Calculated properties

When the strontium palladium boride SrPd12B6 [No. 166] is calculated with r2SCAN meta-GGA, the formation energy is -0.3 eV/atom.
When the barium palladium phosphide Ba3PdP [No. 14] is calculated with r2SCAN+rVV10, the spontaneous magnetization is 0.050 T and the Fermi-level spin polarization is 54 %.
When the manganese palladium telluride Mn2PdTe4 [No. 227] is calculated with r2SCAN+rVV10, the Te 5p electron count per atom (filled states) is 4.4 and the Te 5p-band center vs. EF (occupied states) is -3.25 eV.
When UOI3 [No. 12] is calculated with r2SCAN+rVV10, the U 6d electron count per atom (filled states) is 2.1, the DOS-weighted average of E − E_VBM over occupied U 6d states is -3.84 eV, the U 5f electron count per atom (filled states) is 2.7, the DOS-weighted average of E − E_VBM over occupied U 5f states is -1.33 eV, the O 2p electron count per atom (filled states) is 4.5 and the DOS-weighted average of E − E_VBM over occupied O 2p states is -4.64 eV.
We ran r2SCAN+U on Na2Ni(CO3)(PO4) [No. 1] and found that its Ni 3d electron count per atom (filled states) is 8.1, its Ni 3d-band center vs. EF (occupied states) is -3.30 eV, its C 2p electron count per atom (filled states) is 1.4, its C 2p-band center vs. EF (occupied states) is -6.51 eV, its P 3p electron count per atom (filled states) is 1.0 and its P 3p-band center vs. EF (occupied states) is -5.34 eV.
We ran r2SCAN meta-GGA on V12NiAl3 intermetallic [No. 47] and found that its D_calc is 5.84 g cm⁻³.
We ran r2SCAN meta-GGA on VRu2Ir [P1] and found that its average partial charge on vanadium by Bader partitioning is 1.22 e, its average partial charge on ruthenium by Bader partitioning is -0.26 e and its average partial charge on iridium by Bader partitioning is -0.70 e.
We ran r2SCAN meta-GGA on Ag3PO4 [No. 31] and found that its EFG tensor eigenvalue Vzz for P is -0.48 ×10²¹ V/m² and its P-site field-gradient asymmetry parameter is 0.88.
We ran r2SCAN meta-GGA on PuAgCd [P-6m2] and found that its Fermi-level DOS projected onto Pu 6d orbitals (per eV per Pu atom) is 0.86, its Fermi-level DOS projected onto Pu 5f orbitals (per eV per Pu atom) is 1.84, its Fermi-level DOS projected onto Ag 4d orbitals (per eV per Ag atom) is 0.055 and its Fermi-level DOS projected onto Cd 4d orbitals (per eV per Cd atom) is 0.012.
When CaCuScTe3 [P21/m] is calculated with r2SCAN+rVV10, the elastic modulus c44 is 25.0 GPa, the elastic modulus c55 is 21.4 GPa, the elastic modulus c66 is 34.8 GPa, the elastic modulus c15 is -4.3 GPa, the elastic modulus c25 is -2.5 GPa and the elastic modulus c35 is 5.4 GPa.
When K2B6H6 [No. 225] is calculated with r2SCAN meta-GGA, the band gap pressure coefficient is -47.8 meV/GPa, the calculated volume deformation potential of the band gap aV is 0.86 eV, the calculated change in the smallest direct energy gap per unit volumetric strain is 0.85 eV and the bulk modulus under hydrostatic loading is 18.0 GPa.
When CsSrBr3 [Pnma] is calculated with HSE06 hybrid DFT, the calculated VBM–CBM gap is 5.9 eV.